{"formula": "AlV12Ge3", "sg": "#47", "xc": "r2SCAN", "D(E_F) [per eV per atom]": 1.18}